First-principles data

YScAl2N4 in R3m, (11-20) surface, 4.7 Å film; HISS; VBM depth below vacuum 4.50 eV
YSO in Cmce, (110) surface, 10.2 Å film; SCAN+rVV10; VBM depth below vacuum 4.40 eV